* SrMgLaIn (110) [No. 99], film 11.1 angstroms in thickness: DFT (PBEsol) surface energy 0.7 J/m2
* Sn$_{3}$GeS$_{4}$Se$_{4}$, two-dimensional (2D) nanosheet: SCAN+rVV10 electron affinity 5.5 eV
* rock-salt americium phosphide (001), film 8.4 angstroms in thickness: DFT-LDA work function 3.9 eV
* ruthenium diselenide [No. 12], two-dimensional (2D) nanosheet, 2-layer stack: r2SCAN+D3(BJ) electron affinity 4.6 eV